Simulation summary

DFT-r2SCAN run on NaNb₆Ge₆Sb₆ (P4/nmm) finished: volume per atom = 20.0 Å^3/atom